Computed values

Calculations on TiNi4Ga in Cmmm (on the lattice of ScNi4Ga) with DFT-PBEsol yield a density of states N(E) averaged over approximately EF ± 0.2 eV of 0.850 states/eV per atom, a direction-averaged Drude plasma frequency of 4.138 eV and an orientation-averaged ρλ product of 9.714 10⁻¹⁶ Ω m².
With WC, we obtain for HfSnO4 in I41/amd a theoretical Eg^dir of 2.585 eV.
Calculations on ordered Sn₀.₂Si₀.₈C in Imm2 with PET-OMat-S (machine-learned potential) yield an E_form of -0.01 eV/atom.
With GFN1-xTB (tight binding), we obtain for InAl3PAs3 in Pmm2 (-1% uniaxial strain along [010]) an E_strained − E_unstrained of 0.423 meV/atom and a longitudinal stress in uniaxial tension (+) or compression (−) of -0.606 GPa.
Calculations on MgHg2BeZn2S6 in Cm with DFT-PBEsol yield a bulk elastic modulus of 69 GPa.
Calculations on Sn₂Au in Pnnm with DFT-r2SCAN yield a lattice parameter a of 5.448 angstrom, a lattice constant b of 6.973 angstrom, a cell length c of 4.001 angstrom, a mass per unit volume of 9.492 g/cm^3, a mean nearest-neighbour distance of 2.735 angstrom and a min. Au–1NN distance of 2.735 angstrom. Measurements on Sn2Au (Pbca) find a density of 10.168 g/cm³ (296.9 K, specific gravity of alloy at this composition).
With PBEsol+SOC, we obtain for Ce₂N₂Se in P-3m1 (ε_biax = -3% in the (0001) plane) an E_strained − E_unstrained of 26.19 meV/atom and a ⟨σ∥⟩ (tension positive) of -8.182 GPa.
Calculations on ZnIr₂Sr in R-3m with DFT-PBEsol (remark: without LO-TO splitting) yield an ω_max(Γ) of 255 cm⁻¹.
Calculations on Zr₃SSe₅ in P31m with rVV10 yield an E_form of -1.38 eV/atom.
Calculations on ordered AlSBr₀.₅I₀.₅ in Pmm2 with MACE-MPA-0+D3(BJ) (machine-learned potential) (remark: without LO-TO splitting) yield an ω_max(Γ) of 382 cm⁻¹.
With rSCAN, we obtain for ZrLu₃O in Pm-3m a density of states N(E) averaged over approximately EF ± 0.2 eV of 1.260 states/eV per atom.
Calculations on MgO (uniaxial strain ε = +1% along [001]) with LAK yield an E_strained − E_unstrained of 0.648 meV/atom and a longitudinal stress in uniaxial tension (+) or compression (−) of 2.515 GPa.